Computed values

When Zn substituting for V in A15 V3Pd in Pm-3n (1 in 24) is calculated with HSE06 (remark: doubtful: it includes the strain energy of another functional's geometry), the ΔE_sub is -0.04 eV.
When Te incorporated on the Zn sublattice in LiNbO3-type zinc metagermanate (1/8 substitution) is calculated with rVV10 (remark: doubtful: it includes the strain energy of another functional's geometry), the ΔE_sub is 3.88 eV.
We ran HSE06 on Sb incorporated on the Se sublattice in Cu3NbSeTe3 in R3m (1/4 substitution) (remark: doubtful: it includes the strain energy of another functional's geometry) and found that its ΔE_sub is 2.33 eV.
When Fe substituting for V in VSe in Cmcm (1 in 16) is calculated with r²SCAN, the ΔE_sub is 1.56 eV.
When Tl incorporated on the Ga sublattice in La2Au4GaGe3 in P-4m2 (1/4 substitution) is calculated with MACE-MPA-0 (machine-learned potential), the ΔE_sub is 1.07 eV.
When Be incorporated on the B sublattice in magnesium boron nitride in P4/mmm (1/8 substitution) is calculated with PET-OMat-S (machine-learned potential), the ΔE_sub is 0.74 eV.
When Mg incorporated on the Bi sublattice (site 1 of 2) in rhombohedral barium bismuthate in R-3 (1/6 substitution) is calculated with SG4 (remark: doubtful: it includes the strain energy of another functional's geometry), the ΔE_sub is -2.38 eV.
When O substituting for C (site 2 of 2) in Zr5C4N in C2/m (1 in 12) is calculated with r²SCAN, the ΔE_sub is -4.24 eV.
We ran r²SCAN+SOC on Pb incorporated on the In sublattice in In2SnO5 in Cmcm (1/8 substitution) (remark: doubtful: it includes the strain energy of another functional's geometry) and found that its ΔE_sub is 2.91 eV.
We ran rVV10 on Ag incorporated on the Te sublattice in hexagonal gallium(II) telluride (1/16 substitution) and found that its ΔE_sub is 1.92 eV.
We ran HSE06 on K incorporated on the Ti sublattice (15-fold site) in Ti5Sn3 in P63/mcm (1/20 substitution) and found that its ΔE_sub is 3.43 eV.
When Mo incorporated on the Mn sublattice in MnAu2 in Pnma (1/8 substitution) is calculated with r²SCAN (remark: doubtful: it includes the strain energy of another functional's geometry), the ΔE_sub is 1.94 eV.
We ran HSE06 on Ir incorporated on the Sn sublattice (6-fold site) in tritin tetroxide in P21/c (1/12 substitution) (remark: doubtful: it includes the strain energy of another functional's geometry) and found that its ΔE_sub is 3.25 eV.
When Si incorporated on the C sublattice (site 1 of 3) in silver(I) carbonate in P-6 (1/6 substitution) is calculated with mBEEF (remark: doubtful: it includes the strain energy of another functional's geometry), the ΔE_sub is -2.19 eV.
We ran r²SCAN on Sb incorporated on the Ge sublattice (14-fold site) in MnRu4Ge3 in I4/mmm (1/12 substitution) (remark: doubtful: it includes the strain energy of another functional's geometry) and found that its ΔE_sub is 0.98 eV.
We ran r²SCAN on Hf incorporated on the In sublattice in indium monosulfide in Pnnm (1/16 substitution) (remark: doubtful) and found that its ΔE_sub is -0.66 eV.
We ran r²SCAN on Se incorporated on the Te sublattice (next to 3 Hg and 1 Mg) in MgHg2STe2 in Cm (1/12 substitution) and found that its ΔE_sub is -0.27 eV.
When Bi incorporated on the Te sublattice in rock-salt tin monotelluride (1/16 substitution) is calculated with PBEsol (remark: doubtful), the ΔE_sub is 0.92 eV.
We ran r²SCAN on B incorporated on the Al sublattice in In3Ga3Al2P8 in P222 (1/4 substitution) and found that its ΔE_sub is 2.05 eV.
We ran vdW-DF2 on Al incorporated on the Sn sublattice in Ba3LaSn2O9 in P-3m1 (1/4 substitution) (remark: doubtful: it includes the strain energy of another functional's geometry) and found that its ΔE_sub is -2.31 eV.
We ran PBEsol on Sb incorporated on the Sn sublattice (6-fold site) in YV6Sn6 in P6/mmm (1/18 substitution) and found that its ΔE_sub is -0.23 eV.
When Cu substituting for Co in TiFeCo4 in F-43m (1 in 16) is calculated with MACE-MPA-0 (machine-learned potential), the ΔE_sub is 0.41 eV.
We ran r²SCAN on C incorporated on the N sublattice (next to 2 Mg and 4 Zr) in MgZr4N5 in I4/m (1/15 substitution) and found that its ΔE_sub is 2.26 eV.
When Mn substituting for Cu in HfCuAl5 in P4/mmm (1 in 4) is calculated with vdW-DF2 (remark: doubtful: it includes the strain energy of another functional's geometry), the ΔE_sub is -1.52 eV.